Simulation summary

1. hydroxylated monoclinic HfO2(-111) slab with a terminal OH density of 2.3 nm⁻² and a bridging OH density of 2.3 nm⁻², reaction O-[C3H9Si]* + HfCl4 → O-HfCl3* + [C3H9Si]Cl at a full inhibitor layer of (dimethylamino)trimethylsilane (bound by SiMe3(NMe2) + H* → SiC3H9* + C2H7N; 3.1 per nm²), less one molecule per cell,, 1.31 nm² supercell: r²SCAN+rVV10 (remark: the reference layer relaxed to a lower form) dTS(Si–Cl), reacting atoms 2.36 Å, dTS(Hf–O), reacting atoms 1.99 Å, dTS(Si–O), reacting atoms 2.17 Å, dTS(Hf–Cl), reacting atoms 2.63 Å